DFT results

DFT-PBEsol predicts that Sc2MoZn5 in I4mm has an E_f of -0.14 eV/atom.

PBEsol+DMFT gives Nb₂Se in P4/nmm a largest long-lived d-shell local moment in the paramagnetic state of 0.061 Bohr magnetons, a max. d-shell μ_inst of 1.728 Bohr magnetons and a quasiparticle mass enhancement 1/Z of 1.106.

DFT-PBEsol gives HfNbRuCu in Pmmm a Poisson's ratio from the Hill-averaged bulk and shear moduli of 0.379, a polycrystalline longitudinal sound velocity of 4.812 km s⁻¹, a transverse wave speed cT in a polycrystalline solid of 2.123 km s⁻¹ and a Debye temperature from elastic constants of 284.3 K.

DFT-r2SCAN gives Ba2CuO2F in R-3m (-1% biaxial strain in the (0001) plane) a static relative permittivity of 10.9.